Calculated properties

DFT-r2SCAN run on Mo self-diffusion along the Σ9 (221)[1-10] symmetric tilt grain boundary in bcc Mo (remark: this method missed its lab check) finished: formation energy of the Mo vacancy = 0.58 eV, formation energy of the Mo self-interstitial = 0.67 eV